DFT results

Within r2SCAN-D4//ωB97X-D3(BJ), gaseous ZnMe(OEt) (name: ethoxo(methyl)zinc) (remark: not checked against measurements) is found to have a vertical IP of 9.04 eV and an adiabatic ionization energy of 8.71 eV.
Within r2SCAN+rVV10, H₂O on InP(100) (2×2) with P dimers each bearing a single H (molecular adsorbate, areal density 0.72 nm⁻²) is found to have a surface deformation energy of 0.02 eV, an adsorbate distortion energy of 0.01 eV, an adsorbate-surface interaction energy E_int at the adsorbed geometry of -0.46 eV, a nonlocal dispersion contribution to the adsorption energy of -0.10 eV, a ΔZPE_ads of 0.04 eV and a maximum harmonic frequency of the adsorbate of 3841 cm-1.
Within optB88-vdW//rev-vdW-DF2, Nb₅B₆ (Cmmm, No. 65) (remark: not checked against measurements) is found to have an E_form of -0.74 eV/atom.
The vacancy-boron pair (V(Al)–B(Al)) in wurtzite AlN (charge -2, spin 1/2, about C1 symmetry, nucleus: N with 1 B at 1.68 Å and 3 Al at 1.92 to 1.94 Å, 2.5 Å from the atom with the most spin) was studied in r2SCAN on HSE06 geometries (remark: in a test radical the isotropic part was over 25% off the all-electron value), where its isotropic part of the nitrogen-14 hyperfine tensor equals 18.2 MHz and its ¹⁴N dipolar HFCC A_dip (A∥ = A_iso + 2A_dip) equals 4.27 MHz.
The etch step (*O)3Si(CH3) + HF(g) + H2O(g) → (*O)3SiF + CH4(g) + H2O(g) (HF replacing CH3, with H2O as the proton's relay) on amorphous SiO2 with 4.1 Si-CH3 per nm² (site with one Si atom initially bonded to three O (1.62, 1.64, 1.67 Å) and one C (1.85 Å), 1.45 nm² surface cell) was studied in HSE06-D3(BJ)//r2SCAN+rVV10 (remark: not checked against measurements; may include the release of crowding strain; one patch of a glass that a learned potential made; one site of one small amorphous model), where its ΔE (separated reactants → separated products) equals -1.56 eV, its ΔE from separated reactants to adsorbed products, prior to desorption equals -1.95 eV and its desorption energy (E_des) of both product molecules equals 0.39 eV.
Within r2SCAN+rVV10, the reaction HfCp2Cl2 → C10H9Cl2Hf* + H* (by C-H scission; HfCp2Cl2 = dichlorobis(cyclopentadienyl)hafnium) on bare Cu(111) (0.88 nm² cell) (remark: this method missed its lab check on barriers) is found to have an E_TS − E_IS, with the adsorbed state as initial state (IS) of 1.09 eV and an apparent activation energy relative to the separated reactants of 0.10 eV.
Within PBEsol ΔSCF on r2SCAN+rVV10 geometries, a Hf atom (in C6H18HfN3; bonded to 3 N, and to 2 N of the surface) of the adsorbed product of the step N-H* + Hf(NMe2)4 → N-Hf(NMe2)3* + HNMe2 on β-Si3N4(10-10) with 4.5 NH2 and 4.5 NH per nm² (coverage 0.76 per nm²) (remark: not checked against measurements; the product may have lower forms; less sure for a transition metal in a compound) is found to have a shift of the Hf 4f7/2 core-electron binding energy (CEBE) from that of Hf bonded to 4 N in an isolated Hf(NMe2)4 molecule of -0.98 eV.
Within PBEsol + Boltzmann transport with a constant mean free path, YNb6Sn6 (P6/mmm) (r2SCAN structure) (remark: the same calculation in r2SCAN missed its lab check) is found to have a 1/(e·abs(mean R_H)) at 295 K of 0.561 ×10²² cm⁻³ and a μ_Hall/ℓ (T = 295 K, MFP ℓ in nm) of 2.36 cm2/V·s.
Within DFT-PBEsol, an individual Cu adatom on Ru(0001) in the presence of 0.25 ML of coadsorbed C (remark: the same calculation in r2SCAN+rVV10 missed its lab check on metal adatoms; the added element's arrangement is assumed) is found to have an E_b of the adatom relative to the free atom (negative = bound) of -3.535 eV.
SiHF₂(ads) → SiF₂(ads) + H(ads) on the Mo(110) surface was studied in RPBE//rev-vdW-DF2, where its activation energy from the adsorbed reactant equals 0.10 eV.
the transition state of the gas-phase reaction MoO2Br2 + Si(OH)(OSiH3)3 → MoO2(OSi(OSiH3)3)Br + HBr (singlet path; second reactant: a molecular model of a lone silanol; surface modeled: silica) was studied in ωB97X-D3(BJ), where its H-Br distance (forming bond) equals 1.55 Å and its MBO of the forming H–Br bond equals 0.70.
Within r2SCAN+rVV10, the etch step (*Ge)2(*GeH)GeH + HF(g) + HF(g) → (*Ge)2(*GeH)GeF + HF(g) + H2(g) (HF replacing H, with a second HF as the proton's relay) on H-Ge(100) surface (2×1, 1 H on each dimer atom) (periodic slab with a lateral area of 1.28 nm²) (remark: so low a frequency is only rough) is found to have a ν_imag(TS) (lower bound) of 179 cm-1.
Within r2SCAN+rVV10, the etch step (*Si)SiH2F + H2O(g) → *SiH + SiH2F(OH)(g) (H2O breaking the last Si-Si back bond) on Si(111), with one H on each top Si atom (1.15 nm² cell) is found to have an equilibrium length of the product's new Si-H bond of 1.49 Å.
the reaction of the SiO₂ model cluster Si(OSiH₃)F₂-OSiH₃ with two molecules of HF in water that breaks the Si–O bond (microsolvated by 3 additional H2O, c(preassociated etchant) = 1 mol/L, associative path) was studied in ωB97M-V/SMD//B3LYP-D4 (remark: this method missed its lab check), where its ΔE‡_elec(gas) contribution to ΔG‡ (25 °C) equals -11.4 kJ/mol, its continuum solvation contribution to ΔG‡ at 25 °C equals -11.3 kJ/mol, its contribution of the zero-point energy change to the free energy of activation at 25 °C equals 11.3 kJ/mol, its thermal correction to ΔH‡ at 25 °C (ZPE not included) equals -0.7 kJ/mol and its activation entropy term −TΔS‡ at 25 °C equals 59.8 kJ/mol.
4L WS₂ (AbA/CaC/AbA/BaB) (stacking notation starts at the bottom, capitals mark anions) was studied in r2SCAN+rVV10 (remark: not checked against measurements), where its E_b per interface equals 22.34 meV/Å², its electrostatic potential step Δφ across the slab (vacuum above minus below) equals -0.9 mV and its out-of-plane 2D polarisation (positive upwards) equals -0.008 pC/m.
Within RPBE//r2SCAN+rVV10, the reaction O-H* + RuCp2 → O-Ru(C5H5)* + CpH (first ligand exchange) on hydroxylated α-Al2O3(0001), with 15.3 bridging OH per nm² (1.37 nm² cell) (remark: not checked against measurements) is found to have a binding energy before reaction (negative if bound) of 0.26 eV, an energy of the separated products relative to the separated reactants of 2.15 eV, an energy of reaction from isolated reactants to isolated products, at the best site identified of 1.90 eV and an energy of the adsorbed products relative to the separated reactants, before desorption of 3.93 eV.
An In atom (with a share of the trapped electrons; neighbours O at 2.12, 2.17, 2.33, 2.38 and 2.53 Å; nearest metal Zn at 2.70 Å; 2.52 Å from the defect) at interstitial H (charge -1; as a hydroxyl; nearest metals Ga at 2.3 Å, Ga at 2.4 Å, Ga at 2.5 Å, In at 2.5 Å and In at 2.8 Å) in non-crystalline In–Ga–Zn oxide with [In]:[Ga]:[Zn] = 2:3:1 was studied in LAK on r2SCAN geometries (remark: such values missed their lab check, which had only other elements; a learned potential made the glass; it may ionize in a larger cell; metals trap two of the electrons, and in HSE06 such forms are almost never as stable as charge +1; the sign means little, as η is near 1), where its ¹¹⁵In NQCC (C_Q) equals -168 MHz and its quadrupole asymmetry parameter η equals 0.85.
Within r2SCAN+rVV10 with HSE06 band edges, a palladium interstitial defect in molybdenite (MoS₂) (P6₃/mmc, No. 194) (remark: a lower state may be missing; a further charge may be stable) is found to have an only stable charge state of 0.00 e.
the gas-phase reaction MoOF4 + C6H5OH → MoO(OC6H5)F3 + HF (second reactant: a molecular model of a phenolic hydroxyl; surface modeled: an oxidised carbon mask, or a resist) was studied in ωB97X-D3(BJ), where its r(Mo–O) for the bond formed in the first product equals 1.85 Å, its Mo-O Mayer BO (bond formed, product 1) equals 1.00, its Hirshfeld stockholder charge on the first product's molybdenum atom equals 1.06 e, its length of the newly formed H–F bond in the second product equals 0.93 Å and its Mayer bond order of the second product's new hydrogen–fluorine bond equals 0.97.
interstitial oxygen in amorphous indium gallium zinc oxide (In:Ga:Zn = 2:1:3) (at a site where it rests at charge 0 as a peroxide ion, with O bonded to Zn at 1.99 Å, Zn at 2.01 Å, Zn at 2.41 Å, and O bonded to Zn at 2.05 Å, Zn at 2.18 Å, In at 2.27 Å) was studied in HSE06 (relaxed in HSE06) (remark: a learned potential made the glass; not checked against measurements, and a related check on crystals missed; the RPA puts such levels lower in energy; one site in one model; includes a lasting rearrangement of the glass), where its transition level ε(0/2-) measured down from the CBM equals 0.56 eV.
the gas-phase reaction MoOCl4 + cyclo[OSiH2OSiH2OSiH2OSiH2] → MoO(OSiH2OSiH2OSiH2OSiH2Cl)Cl3 (second reactant: a molecular model of a siloxane ring of four Si; surface modeled: silica) was studied in ωB97X-D3(BJ) (remark: the new group bends back onto the metal, which a surface may not allow), where its net atomic charge of Mo in the product from Hirshfeld population analysis equals 0.88 e and its Hirshfeld partial charge on Si at the reaction center of the product equals 0.42 e.
Within harmonic transition-state theory on rev-vdW-DF2, H₂O(ad) + O(ad) → 2 OH(ad) on NiSi₂(111) (Si termination) (remark: this method missed its lab check on barriers) is found to have a log10 of the forward rate coefficient in s⁻¹ per surface site at 200 °C, for unit coverages of the reactants of 12.3, a log10 of the forward rate coefficient in s⁻¹ per surface site at 300 °C, for unit coverages of the reactants of 12.3, a log10 of the forward rate coefficient in s⁻¹ per surface site at 400 °C, for unit coverages of the reactants of 12.3 and a log10 of the reverse reaction rate per site in s⁻¹ at unit coverages and 300 °C of -4.5.
the elementary step cyclo[CH(SiI₂)CHCHCHCH]* → cyclo[CH(SiI)CHCHCHCH]* + I* over Si-terminated MoSi₂(112) (tetragonal phase) was studied in r2SCAN+rVV10//rev-vdW-DF2 (remark: the same calculation in rev-vdW-DF2 missed its lab check; the surface itself rearranges), where its activation energy from the adsorbed reactant equals 0.51 eV.
An H atom (neighbours Ga at 1.65 Å (which has 3 O), Zn at 1.75 Å (3 O); nearest O at 2.69 and 2.75 Å; H at 2.27 Å) at an O vacancy holding two H (charge +1; as two H on metals; the missing O was bonded to 2 In, 1 Ga and 1 Zn; nearest metals Ga at 1.7 Å, Zn at 2.0 Å, In at 2.6 Å, In at 2.9 Å and Ga at 3.1 Å) in amorphous InGaZnO₄ with a low mass density of 5.53 g cm⁻³ was studied in DFT-r2SCAN (remark: a learned potential made the glass; the structure isn't a minimum in HSE06; this form is never the stable one in HSE06), where its ¹H isotropic hyperfine parameter a equals 40.2 MHz, its weakest principal hyperfine coupling to the hydrogen-1 nucleus equals 35.6 MHz, its A_mid(¹H) (hyperfine principal value of intermediate magnitude) equals 36.7 MHz and its strongest principal hyperfine coupling to the hydrogen-1 nucleus equals 48.2 MHz.
Within RPBE on rescaled r2SCAN geometries, a freestanding (111) thin film (t = 1.83 nm) of W (Im3̄m, No. 229) (20 monolayers) (remark: this method missed its lab check on elements' work functions) is found to have a work function of 4.04 eV.
An O atom (bonded to 3 In and 1 Zn at 2.01 to 2.32 Å) in non-crystalline In–Ga–Zn oxide with [In]:[Ga]:[Zn] = 5:1:3 (pristine, quenched model 2) was studied in r2SCAN with semicore states (remark: such values missed their lab check; a learned potential made the glass), where its ¹⁷O C_Q equals -1.28 MHz.
Within CCSD(T)//ωB97X-D3(BJ), the gas-phase ion-pair dissociation e⁻ + CH₂BrI → CHBrI⁺ + H⁻ + e⁻ (remark: not checked against measurements) is found to have a thermodynamic threshold energy at 0 K of 11.28 eV.
gaseous MoCpMe(CO)⁻ (anion of: carbonyl(cyclopentadienyl)(methyl)molybdenum) was studied in ωB97M-V//ωB97X-D3(BJ), where its ground-state spin multiplicity (2S + 1) equals 2.
the gas-phase reaction SiF4(NH2Me) → SiF4 + MeNH2 was studied in ωB97M(2)//PBE0-D3(BJ) (remark: not checked against measurements), where its bond dissociation energy at 298 K (as an enthalpy) equals 47.6 kJ/mol.
gaseous GeH3(NHtBu) (name: (tert-butylamino)germane) was studied in ωB97M-V//ωB97X-D3(BJ) (remark: not checked against measurements), where its vertical IP equals 8.57 eV and its adiabatic ionization energy equals 7.98 eV.
Within LC-ωPBE-D3(BJ)/SMD//B3LYP-D4, HF/AcOH-induced Si–O scission in Si(OSiH₃)₂(OH)-OSiH₃ (a cluster mimicking SiO₂) in aqueous medium (microsolvated by 3 additional H2O, c(preassociated etchant) = 1 mol/L, associative path) (remark: this method missed its lab check; the change with temperature is unreliable) is found to have a log10 of the Eyring rate constant per bond (s⁻¹) at 80 °C and 1 M preassociated etchant of 2.8.
Within DFT-r2SCAN, the V_Ta–He complex in TaN (P6̄m2, No. 187) (He coordination: 6 N + 8 Ta) is found to have a nearest He–N separation of 2.34 Å, a nearest He–Ta separation of 2.78 Å and a He–vacancy distance (vacancy on the nearest ideal Ta site) of 0.00 Å.